[HSE06+D3] tetragonal Ag2BeSnTe4 (I-42m, #121): calculated minimum vertical gap between the valence and conduction bands = 0.40 eV, calculated band-gap energy (incl. SOC) = 0.14 eV, crystallographic density Dx = 6.19 g/cm³, decomposition energy ΔEd (compound minus competing phases) = 82 meV/atom
[DFT-r2SCAN] orthorhombic Pt4Si (Cmmm, #65): average volume per atom = 15.4 Å³/atom
[DFT-r2SCAN] rhombohedral CaO3Sb (R3, #146): ΔHf = -2.21 eV atom⁻¹
[r²SCAN+rVV10] Ni6InTe2 (I-4m2): crystallographic density Dx = 8.49 g/cm³, decomposition energy ΔEd (compound minus competing phases) = 97 meV/atom, cohesive energy per atom = 4.18 eV atom⁻¹, DOS(EF) = 0.51 per eV per atom
[DFT-r2SCAN] monoclinic MgMo2O7 (P21/c, #14): shear modulus μ = 18 GPa, E = 45 GPa
[r²SCAN+rVV10] trigonal Y2CH2 (P-3m1, #164): ΔHf = -0.70 eV atom⁻¹
[HSEsol] NaCu11Nb4Te16 (I-42m): net magnetic moment μ = 0.00 Bohr magnetons per atom
[r²SCANh] GaAl3N4 (Pm): ΔHf = -1.41 eV atom⁻¹